r2SCAN+rVV10//rev-vdW-DF2 gives atomic H adsorbed on Ru(0001) precovered with 2.5 chd per nm² (1.59 nm² cell, chd: 1,3-cyclohexadiene) (remark: the same calculation in rev-vdW-DF2 missed its lab check on clean surfaces; the clean surface's cell may differ in width) a change in adsorption energy from the clean surface (positive if weaker) of 0.14 eV.